{"compound": "bare (111)-oriented copper surface", "system": "surface Cu atom (bonded to 9 Cu, and to As of the adsorbate; 0.1 Å above the adsorbate-free surface's top heavy atom) beside intact adsorbed AsMe3, coverage 1.14 per nm²", "method": "r2SCAN ΔSCF on r2SCAN+rVV10 geometries", "remark": "its lab check passed, but had no case like this", "BE(Cu 2p3/2) relative to the Fermi edge with single-line experimental calibration [eV]": 933.01, "EB(Cu 2p3/2) − EB(substrate Cu 2p3/2) [eV]": 0.20, "initial-state part of BE(Cu 2p3/2) − BE(substrate Cu 2p3/2) [eV]": 0.34, "Cu 2p3/2 final-state shift vs. the substrate line [eV]": -0.14}